Calculated properties

crystal, space group, case, functional, remark, result
NbMo2Se2Te4, No. 156, "neutral Mo vacancy defect (Vac_{Mo}) (site 2 of 2), 36-atom supercell", mBEEF, "doubtful: the cells may differ in a second way, such as a distortion that only some of them made, so their differences needn't come from the stated change", density of states within about 0.4 eV of the Fermi level 0.490 states/eV per atom
In2Te(0001), No. 164, d_slab = 11.0 Å, r2SCAN meta-GGA, -, mean distance to the nearest neighbour 3.142 Å; distance between the film's outermost nuclei 9.136 Å; shortest distance between two atoms 3.130 Å
RuAl6Si2, No. 157, -, HSE06 hybrid DFT, -, density of states within about 0.4 eV of the Fermi level 0.239 states/eV per atom
Sc3Ta2NbC6, C2/m, "(010) surface, 4.8 Å film", SevenNet-l3i5 (machine-learned potential), -, surface energy 2.85 J/m²